Computed values

With HSE, we obtain for a Si atom (bonded to 3 O at 1.63 to 1.64 Å and 1 Si at 2.27 Å; 1.1 Å from the defect's centre; 0.3 Å into the Si0.75Ge0.25 from the interface) at a regular Si-Si bond (charge 0; 1.4 Å into the Si0.75Ge0.25 from the interface) in a stack of SiO2-capped Si0.75Ge0.25(001) pseudomorphically strained to silicon (remark: one small model of the interface; the alloy is an ordered stand-in; atoms move off their sites) a ground-state intrinsic atomic orbital (IAO) charge on the silicon atom of 1.47 e. With HSE, we obtain for a Si atom (bonded to 4 C at 1.83 to 1.89 Å; 2.7 Å from the defect's centre; 5.0 Å into the 4H-SiC from the interface) at interstitial C (charge +2; 7.3 Å into the 4H-SiC from the interface) in a stack of SiO2/4H-SiC(11-20) stack (remark: one small model of the interface) a ground-state intrinsic atomic orbital (IAO) charge on the silicon atom of 1.10 e. With HSE, we obtain for a Si atom (bonded to 3 O at 1.62 to 1.64 Å and 1 Si at 2.57 Å; 1.3 Å from the defect's centre; 1.2 Å into the amorphous SiO2 from the interface) at an O vacancy (charge 0; 0.5 Å into the amorphous SiO2 from the interface) in a stack of SiO2/Si(001) interface (remark: one small model of the interface) a ground-state intrinsic atomic orbital (IAO) charge on the silicon atom of 1.43 e. Calculations on a Si atom (bonded to 4 N at 1.66 to 1.78 Å; 3.4 Å into the amorphous Si3N4 from the interface) in a stack of Si3N4/Si(001) interface with HSE (remark: one small model of the interface) yield a ground-state intrinsic atomic orbital (IAO) charge on the silicon atom of 1.48 e.